Task: estimate the HSE06 result for interstitial Si in α-GeTe (R3m) (with the pure elements as reservoirs) (remark: a lower state may be missing; not checked against measurements).
Answer: midgap formation energy 2.45 eV, most stable charge state with the Fermi level at midgap -1 e, formation energy in the +2 charge state with the Fermi level at the valence band maximum 2.02 eV, formation energy in the -1 charge state with the Fermi level at the valence band maximum 2.81 eV and formation energy in the -2 charge state with the Fermi level at the valence band maximum 3.30 eV